Calculated properties

Formula	Space group	System	Method	Remark	Result
orthorhombic MgTeO4	Cmcm, no. 63	-	PBEsol	-	ρ 4.507 g/cm³; mean nearest-neighbour distance 1.866 Å; unit-cell edge length a 5.666 Å; cell length b 8.704 Å; lattice parameter c 6.453 Å
monoclinic Ge4STe3	Pm, no. 6	+1.5% biaxial strain in the (010) plane	r2SCAN+rVV10	-	elastic strain energy 2.466 meV per atom; mean in-plane stress σ_∥ (positive = tensile) 1.052 GPa
In4P3As	I-42m	-	GFN1-xTB (tight binding)	-	wavenumber of the lowest-lying optical phonon at the Brillouin zone centre (negative if imaginary) 44.12 cm⁻¹
monoclinic HfTiO4	Pc, no. 7	-	PBEsol	doubtful	harmonic mean of the directional hole effective masses 2.635 m0